First-principles data

Ba2SrIn2AsP3 (space group Cm); HSE06; energy of mixing ΔE_mix (reference states: Ba₂SrIn₂As₄ and Ba₂SrIn₂P₄, both in space group C2/m): 5.525 meV atom⁻¹